Calculated properties

| compound | case | functional | result |
|---|---|---|---|
| beta-Si3N4 (0001) surface, 6.0 NH2/nm² + 6.0 NH/nm² | reaction N-SiH2(NHtBu)* + NH3 → N-SiH2(NH2)* + tBuNH2 (co-reactant's ligand exchange; following N-H* + SiH2(NHtBu)2 → N-SiH2(NHtBu)* + tBuNH2; the grafted Si is bonded to one NH of the surface), 1.50 nm² surface cell | r2SCAN+rVV10 | H-N distance at the transition state (a bond that the reaction forms) 1.24 Å; Si-N distance at the transition state (a bond that the reaction forms) 2.02 Å; N-H distance at the transition state (a bond that the reaction breaks) 1.36 Å; Si-N distance at the transition state (a bond that the reaction breaks) 1.91 Å; lower bound on the transition state's imaginary frequency 1226 cm-1 |
| α-cristobalite SiO2(101) with 4.9 single silanols per nm² | reaction Hf-O-H* + Sn(NMe2)4 → Hf-O-Sn(NMe2)3* + HNMe2 (next cycle's ligand exchange; following O-H* + HfCl4 → O-HfCl3* + HCl and then O-HfCl3* + H2O → O-HfCl2(OH)* + HCl and then O-HfCl2(OH)* + H2O → O-HfCl(OH)2* + HCl and then O-HfCl(OH)2* + H2O → O-Hf(OH)3* + HCl; the grafted Hf is bonded to one O and one OH of the surface), 1.63 nm² cell | r2SCAN+rVV10 | H-N distance at the transition state (a bond that the reaction forms) 1.29 Å; Sn-O distance at the transition state (a bond that the reaction forms) 3.31 Å; O-H distance at the transition state (a bond that the reaction breaks) 1.20 Å; Sn-N distance at the transition state (a bond that the reaction breaks) 2.14 Å; lower bound on the transition state's imaginary frequency 547 cm-1 |
| clean TiN(100) | reaction EtOH → OEt* + H* (by O-H scission, with the H going to the surface's N; EtOH = ethanol), 1.16 nm² supercell | r2SCAN+rVV10 | H-N distance at the transition state (a bond that the reaction forms) 1.26 Å; O-H distance at the transition state (a bond that the reaction breaks) 1.27 Å; lower bound on the transition state's imaginary frequency 1076 cm-1; zero-point correction to the transition-state energy (relative to the separated reactants) -0.12 eV |